Simulation summary

AlMoNbC [P$\bar{3}$m1] by PBEsol -> heat of formation -0.41 eV atom⁻¹
Pt$_4$Co$_2$Cu$_2$Fe [Cm] by LDA (remark: doubtful: it includes the strain energy of another functional's geometry) -> heat of formation -0.01 eV atom⁻¹
Pb$_3$Se$_4$ [Pbam] by r2SCAN (remark: doubtful: it includes the strain energy of another functional's geometry) -> heat of formation -0.42 eV atom⁻¹
GaB$_3$N$_2$As$_2$ [P$\bar{6}$m2] by rev-vdW-DF2 -> heat of formation 1.59 eV atom⁻¹
CoAu$_2$Nb [P4/mmm] by HSE06 (remark: doubtful: the cell isn't fully relaxed) -> heat of formation 0.09 eV atom⁻¹
MgCa$_2$O$_3$ [Immm] by RPA@r2SCAN -> heat of formation -3.08 eV atom⁻¹
ordered PbHgS$_{0.5}$Se$_{1.5}$ [Cm] by PBEsol -> heat of formation -0.32 eV atom⁻¹
Ga$_3$ZnTi$_2$ [Cmmm] by PBEsol -> heat of formation -0.48 eV atom⁻¹
KHI$_2$ [R$\bar{3}$m] by HSE06 -> heat of formation -0.86 eV atom⁻¹
Cu$_2$MgGeSe$_4$ [I$\bar{4}$] by PBEsol -> heat of formation -0.46 eV atom⁻¹
SnHgAg$_2$Se$_2$Te$_2$ [C2] by PET-OMat-S (machine-learned potential) -> heat of formation -0.20 eV atom⁻¹
Ag$_4$Nb [C2/m] by BLYP (remark: doubtful: it includes the strain energy of another functional's geometry) -> heat of formation 0.41 eV atom⁻¹